DFT results

ωB97M-V/SMD//B3LYP-D4 run on fifth transition state in the aqueous cleavage of the Si-O bond of Si(NH2)3-OSiH3 (a cluster model of silicon oxynitride) by HF with H3PO4, 3 further explicit waters, etchant at 1 mol/L, its parts already together, associative path; at this point: Si-O breaks and 2 H transfers finished: WBI of the Si–O bond to the leaving group = 0.05, IAO atomic charge at the Si centre = 1.86 e, charge of the departing O atom in the intrinsic atomic orbital basis = -0.92 e
ωB97M-V/SMD//B3LYP-D4 run on intermediate in the aqueous cleavage of the Si-O bond of Si(OH)2-O in the ring Si(OH)2O(SiH2O) (a cluster model of strained SiO2) by H2PO4⁻, 3 further explicit waters, etchant at 1 mol/L, associative path; at this point: adduct finished: WBI of the Si–O bond to the leaving group = 0.47, IAO atomic charge at the Si centre = 1.86 e, charge of the departing O atom in the intrinsic atomic orbital basis = -1.09 e